Computed values

r²SCAN+rVV10 predicts that Ni_ad on the S-terminated surface of free-standing monolayer WSSe (Janus 2H) (remark: not checked against measurements) has a binding energy of the free neutral atom to the sheet (positive if bound) of 3.06 eV.

rev-vdW-DF2 gives the Pd adatom defect in free-standing monolayer GaS (remark: not checked against measurements) a binding energy of the free neutral atom to the sheet (positive if bound) of 2.12 eV.

HSE predicts that 1T-HfSe2 (monolayer, free-standing), defect: In adatom (remark: depends on the cell's size; not checked against measurements) has a binding energy of the free neutral atom to the sheet (positive if bound) of 1.84 eV.